Computed values

| formula | symmetry | case | functional | remark | result |
|---|---|---|---|---|---|
| Nb-Al compound NbAl3 | I4/mmm | D0₂₂, shear (110)/[1-11], all other stress components relaxed | r2SCAN | - | distance between the Nb-Al neighbours that the load stretches most (at 0% shear strain) 2.875 Å; distance between the Nb-Al neighbours that the load stretches most (at 1.4% shear strain) 2.893 Å; distance between the Nb-Al neighbours that the load stretches most (at 3.5% shear strain) 2.923 Å; distance between the Nb-Al neighbours that the load stretches most (at 7% shear strain) 2.976 Å; distance between the Nb-Al neighbours that the load stretches most (at 10.5% shear strain) 3.034 Å; distance between the Nb-Al neighbours that the load stretches most (at 14% shear strain) 3.097 Å |
| an O vacancy with added 2 H near the interface of HfO2 on GaN(0001) | - | 0.8 Å into the amorphous HfO2 from interface 1, the Ga face, (0001), of GaN against HfO2 | HSE06 | one site in one model; includes a wider rearrangement of the stack; a lower structure may be missing; not checked against measurements | binding energy (positive if bound) relative to 2 separate atoms of interstitial H 4.6 Å into the amorphous HfO2 (Fermi level at mid-gap of GaN) -0.67 eV |
| monoclinic ZrO2 | P21/c | Te on O's site, charge +2, on the O site with 3 Zr at 2.05 to 2.16 Å, atom: O with 3 Zr at 2.14 to 2.30 Å and 1 Te at 2.20 Å, 2.2 Å from the defect | PBEsol ΔSCF on r²SCAN geometries | such values missed their lab check | core-level O 1s binding-energy shift (relative to the same site in the perfect crystal) 0.72 eV; core-level O 1s binding-energy shift (relative to the mean over O's sites in the perfect crystal) 0.49 eV |
| monoclinic Ga2O3 | - | Pb at the Ga position, on Ga bonded to 6 O at 2.00 Å on average, magnetization 1 μB per cell at charge 0 and 0 μB per cell at charge -1 | HISS | one charge is never the lowest (negative U); such values missed their lab check | vertical emission energy if radiative (electron capture at charge 0) 0.22 eV; vertical photoionization energy (electron release from charge -1) 2.67 eV |
| Si-Si bond oxidation in an aqueous medium with HO2⁻ as the oxidant (silicon represented by a SiH(SiH3)2-SiH3 cluster) | - | 1 M etchant, +6 explicit H2O, multi-step oxidation | r²SCAN-D4/SMD//B3LYP-D4 | this method missed its lab check | Gibbs energy barrier at 25 °C (largest rise from the reactants or any minimum reached first) 40.4 kJ/mol; log10 of the Eyring rate per bond in s⁻¹ (25 °C, 1 mol/L of etchant) 5.7 |
| tetragonal SrTiO3 | - | Ir at the Ti position, charge 0, spin 1/2, about C1 symmetry, nucleus: O with 2 Ti at 1.89 to 2.03 Å and 2 Sr at 2.67 to 2.69 Å, 4.26 Å from the atom with the most spin | PBEsol on HSE06 geometries | some of the distortion may be the host's own | isotropic ¹⁷O hyperfine coupling a -1.02 MHz; axial ¹⁷O hyperfine coupling b (A∥ = a + 2b) -2.15 MHz; quadrupole coupling eQVzz/h of ¹⁷O -0.55 MHz; net spin on the atom (in its Voronoi cell) 0.014 electrons |
| tantalum nitride (Ta5N6) | P63/mcm | Fe_i diffusion | r2SCAN | - | Bader charge of Fe (at the transition state) 0.79 e; magnetic moment of Fe (at the transition state) 2.49 μB; relaxation volume (at the transition state) 12.4 Å³; shortest Fe-N distance (at the transition state) 1.91 Å |
| diamond cubic Si | - | substitutional Au paired with substitutional Sn, charge 0, spin 1/2, about Cs symmetry, nucleus: Si with 4 Si at 2.36 to 2.37 Å, 3.82 Å from the atom with the most spin, mean of 2 alike | DD-PBE0 on HSE06 geometries | - | net spin on the atom (in its Voronoi cell) 0.018 electrons |
| α-cristobalite SiO2(101) surface with 4.9 OCH3 groups per nm² | - | surface C atom (bonded to 3 H, and to Br of the adsorbate; 0.4 Å above the adsorbate-free surface's top heavy atom) beside reacted HBr (split into CH3Br (with CH3 from the slab, with no bond to the surface) and H (on O)), θ = 0.61 nm⁻² | r²SCAN ΔSCF on r²SCAN+rVV10 geometries | its lab check passed, but had no case like this; other products may be lower | core-level C 1s binding energy (from the vacuum level of the adsorbate-free surface, calibrated to one measured line) 290.90 eV |
| bare TiN(100) | - | ordered monolayer of the amine C4H11N (R-NH2 → RNH2*, R = butyl), 4.48 molecules per nm², 2 per cell | r²SCAN+rVV10 on rev-vdW-DF2 geometries | not checked against measurements | reaction energy per molecule (from the uncoated surface and the gas, negative if favourable) -1.19 eV; work function of the uncoated surface 2.79 eV |
| the reaction CH3OH* → CH3* + OH* on Mo(321) precovered with 6.3 Br per nm² | - | 1.11 nm² cell | harmonic transition-state theory on rev-vdW-DF2 | this method missed its lab check on clean surfaces' barriers; a structure isn't fully relaxed; the layer rearranges into a higher form than its reference, and a lower one may exist; a lower path, on which other bonds change too, may exist | log10 of the forward rate constant in s⁻¹ (200 °C) 5.1; log10 of the forward rate constant in s⁻¹ (300 °C) 6.9; log10 of the forward rate constant in s⁻¹ (400 °C) 8.2; log10 of the backward rate constant in s⁻¹ (300 °C, per site at unit coverages) -6.4 |
| a-In-Zn-O (cation ratio In:Zn = 5:1) | - | O atom (bonded to 4 In at 2.08 to 2.53 Å), undefected host, quenched structure no. 6 | r2SCAN | such values missed their lab check; a learned potential made the glass | quadrupole coupling C_Q of ¹⁷O 3.20 MHz; field-gradient asymmetry η 0.10 |
| 5-atom tantalum cluster on the bare (110) surface of rutile TiO2 | - | adsorption only, no surface reaction | r²SCAN+rVV10 | this method missed its lab check; rests on an intact structure that is metastable against reacting with the surface; depends on the slab's thickness | energy of the heaped or upright form less the flat-lying form -1.58 eV |
| the first intermediate in the aqueous cleavage of the Si-C bond of Si(OH)2F-CH2SiH3 (a cluster model of SiC or SiCO) by NH2O⁻ | - | 3 further explicit waters, etchant at 1 mol/L, associative path; at this point: adduct | B3LYP-D4/C-PCM | - | Si-C distance (bond to the leaving group) 1.883 Å |
| Sn-substitutional As in freestanding ML 1T-SnSe2 | - | - | HSE06 | not checked against measurements | formation energy when neutral (from solid As and α-Sn) 1.67 eV |
| Al(acac)Cl2 adsorbed on Al/Cu-terminated η2-CuAl(001) (axes b < c < a) | - | acac: acetylacetonate | rev-vdW-DF2 | - | longest Al-O bond length within the adsorbate 1.89 Å; longest C-O bond length within the adsorbate 1.48 Å; longest Al-Cl bond length within the adsorbate 2.61 Å |